Calculated properties

formula, symmetry, system, method, remark, result
amorphous SiO2 with 4.1 OH groups/nm², -, "Cl atom (in ClOP; bonded to P) of the adsorbed product of the step O-H* + O-POCl2* → (O)2POCl* + HCl (earlier: POCl3 binds at O-H and loses Cl as HCl), coverage 0.69 × 10¹⁴ cm⁻²", r²SCAN on r²SCAN+rVV10 geometries, "one small patch, and a learned potential made the glass; the surface is metastable, as it has a lower form; the product may have lower forms", ground-state q_Bader(Cl) -0.60 e; Bader charge of Cl with the core hole (hole charge included) 0.11 e; adsorbate Bader electron gain in the core-hole state (overstates charge transfer) 0.20
C2 adsorbed on Rh(100), -, -, rev-vdW-DF2, this method missed its lab check, formation energy referenced to gas-phase CH4 and H2 3.14 eV
the reaction N2H4* → NH2NH* + H* on Ru(10-15) precovered with 1.2 dmpd per nm², -, "1.69 nm² cell, dmpd: 2,4-dimethylpentadienyl", optB88-vdW//rev-vdW-DF2, the same calculation in rev-vdW-DF2 missed its lab check on clean surfaces' barriers; any barrier to entering the layer is left out, ETS − E(gas-phase reactant) -1.10 eV
α-Al2O3(0001) chlorinated to 5.1 terminal Cl and 5.1 bridging OH per nm², -, "C atom (in C9H24HfN3; bonded to 3 H and N; one of 3 alike) of the adsorbed product of the step O-H* + Hf(NEtMe)4 → O-Hf(NEtMe)3* + HNEtMe, coverage 0.73 × 10¹⁴ cm⁻²", HSE06 ΔSCF on r²SCAN+rVV10 geometries, not checked against measurements; the product may have lower forms, "C 1s core-level shift (CLS) vs. C bonded to 3 H and N in gas-phase TEMAH, averaged over 4 such atoms 1.40 eV"
monoclinic HfO2, P21/c, "S on O's site next to a vacancy of Hf, charge -1, spin 1/2, on the O site with 3 Hf at a mean 2.08 Å, about C1 symmetry, nucleus: O with 3 Hf at 2.06 to 2.11 Å, 3.11 Å from the atom with the most spin", HSE06, this charge is never the stable one, ¹⁷O isotropic hyperfine coupling constant -12.9 MHz; A_dip(¹⁷O) (A∥ = A_iso + 2A_dip) -5.07 MHz; CQ(¹⁷O) 0.62 MHz; asymmetry parameter of the electric-field-gradient (EFG) tensor 0.70; local spin population from Voronoi analysis 0.038 electrons; l = 0 projected spin population in the atom's PAW sphere 0.002 electrons
amorphous In-Ga-Zn oxide (In:Ga:Zn = 5:1:6), -, "O atom (bonded to 1 In, 1 Ga and 1 Zn; 3.99 Å from the defect) at interstitial H (charge -1; as H on metal; nearest metals Zn at 1.6 Å, Zn at 1.9 Å, In at 2.0 Å, Zn at 2.2 Å and In at 3.4 Å)", r²SCAN, "not checked against measurements; a learned potential made the glass; usually not the lowest form at this charge; without the cell's charged background, about 0.2 eV higher per unit of positive charge; with the core hole its sign may differ", initial-state ΔBE(O 1s) vs. the O mean in the defect-free film -0.13 eV; initial-state ΔBE(O 1s) vs. the same atom without the defect 0.06 eV
a Si vacancy near the interface of SiO2 on Si0.75Ge0.25(110) strained to Si, -, "6.7 Å into the Si0.75Ge0.25 from interface 1, at a site bonded to 2 Ge + 2 Si", HSE06, one site in one model; this method missed its lab check, ε_vert(-1→-2) − E_VBM(Si0.75Ge0.25) 1.06 eV; relaxation energy after the vertical transition from charge -1 to -2 0.25 eV; ε_vert(-2→-1) − E_VBM(Si0.75Ge0.25) 0.54 eV; relaxation energy after the vertical transition from charge -2 to -1 0.28 eV; ΔQ between the relaxed geometries of charge states -1 and -2 5.6 amu^½ Å
gas-phase reaction [AlCl2(OAc)]2 → 2 AlCl2(OAc), -, -, a collision-limit estimate on CCSD(T)//PBE0-D3(BJ), not checked against measurements, upper limit of log10 k∞ (k∞ in s⁻¹) at 200 °C 3.1; upper limit of log10 k∞ (k∞ in s⁻¹) at 300 °C 6.0; upper limit of log10 k∞ (k∞ in s⁻¹) at 400 °C 8.0
"thermal ALD of Mo5Si3 on Si-terminated Mo5Si3(110) from MoCl4, then SiH4, then H2", -, "doses: 10 Pa for 2 s then 100 Pa for 10 s then 100 Pa for 10 s, with 5 s purges", a mean-field microkinetic model on rev-vdW-DF2 (worse than guessing on published processes), "this model missed its lab check; some by-products' volatility is assumed; self-limited growth, off the film's composition; the outcome rests on a by-product's vapour pressure, which is very unsure", net growth per cycle (GPC) of Mo at 400 °C 6.2 atoms/nm²; net growth per cycle (GPC) of Si at 400 °C 12 atoms/nm²
monoclinic zirconia, "P2_1/c, #14", "pair made of an yttrium substitutional on zirconium and a nitrogen substitutional on oxygen, charge +1, spin 1/2, on the O site with 3 Zr at a mean 2.09 Å, about C1 symmetry, nucleus: Zr with 7 O at 2.04 to 2.30 Å, 3.14 Å from the atom with the most spin", HSE06, the isotropic part is numerically unsure by about 3 MHz; the isotropic part lacks core polarization, zirconium-91 principal hyperfine coupling (smallest in magnitude) -13.2 MHz; zirconium-91 principal hyperfine coupling (intermediate in magnitude) -13.6 MHz; A(⁹¹Zr) principal value (largest in magnitude) -22.0 MHz
rutile titanium dioxide, "P4_2/mnm, #136", "pair made of the hydrogen interstitial and an aluminum substitutional on titanium, spin-1/2 center with charge +1 and roughly C1 symmetry", r²SCAN on HSE06 geometries, -, summed spin population Σρ(Al) -0.01 electrons; summed spin population Σρ(H) 0.00 electrons; summed spin population Σρ(O) 1.07 electrons; summed spin population Σρ(Ti) -0.06 electrons
H/Ge(110), -, "neutral N atom on Ge's site, periodic surface cell, 1.36 nm²", RPBE//r²SCAN+rVV10, r2SCAN+rVV10 missed its lab check, "energy change on moving the atom from the sixth layer to the top layer -1.32 eV; subsurface segregation energy from layer 6 to layer 2, negative if favored -0.25 eV; E_seg(6→3), negative = favourable -0.02 eV; fourth-layer segregation energy, referenced to the sixth layer, negative if favourable -0.02 eV; energy of segregation from the sixth to the first atomic layer, with the H on the top-layer site released as ½ H2 gas (negative if favourable) -1.58 eV"
amorphous In-Ga-Zn oxide (In:Ga:Zn = 3:1:1), -, "In atom (bonded to 5 O; 3.91 Å from the defect) at interstitial H (charge -1; as H on metal; nearest metals In at 1.8 Å, In at 1.9 Å, In at 3.1 Å, In at 3.3 Å and Ga at 3.4 Å)", HSE06 on r²SCAN geometries, "such values missed their lab check, which had only other elements; a learned potential made the glass; usually not the lowest form at this charge", quadrupole coupling constant C_Q of ¹¹⁵In 257 MHz
Σ3 (111)[1-10] symmetric tilt CSL boundary in CsCl-type IrAl with Al substituted by Sn, -, solute coverage of one atom per 0.62 nm², r²SCAN, not checked against measurements; the fracture surfaces are metastable, "solute-induced change in the work of separation per solute atom in the Rice-Wang model, lowest-energy site on either fracture surface (negative = embrittling) -1.11 eV; change in work of separation per unit area (solute at its most stable site on either fracture surface) -0.29 J m⁻²; surface segregation energy from a substitutional site in bulk IrAl, solute at its most stable site on either fracture surface (negative if bound) -3.74 eV"
ScF3(100) (6-fold coordinated site), -, "reaction Sc* + F* + H(Me2amd)(g) → Sc(Me2amd)* + HF(g) (Me2amd = N,N'-dimethylacetamidinate) at a top Sc atom (originally bonded to 6 F), 1.62 nm^2 surface supercell", RPBE//r²SCAN+rVV10, not checked against measurements, reaction energy of the ligand's uptake 0.68 eV
amorphous ternary oxide containing indium and gallium in a mole ratio of 2 to 1, -, "In atom (with a share of the trapped electrons; neighbours O at 2.14, 2.24 and 2.30 Å; H at 2.10 Å; nearest metal Ga at 2.62 Å; 1.52 Å from the defect) at an O vacancy holding one H (charge -1; as H on metal; the missing O was bonded to 1 In and 2 Ga; nearest metals In at 1.5 Å, Ga at 2.1 Å, Ga at 2.1 Å, In at 3.2 Å and Ga at 3.4 Å)", r²SCAN, "a learned potential made the glass; the structure isn't a minimum in HSE06; it may ionize in a larger cell; metals trap two of the electrons, and in HSE06 such forms are almost never as stable as charge +1", change in s-orbital occupation in the atomic sphere relative to the same atom in the defect-free structure 0.16